Q: What does r²SCAN+rVV10 give for AsOYZn (space group P4/nmm, no. 129) (remark: without LO-TO splitting)?
A: The highest zone-center phonon is 514 cm⁻¹.

Q: What does r²SCAN+rVV10 give for IrICl2 (space group No. 12) (remark: without LO-TO splitting)?
A: The highest zone-center phonon is 317 cm⁻¹.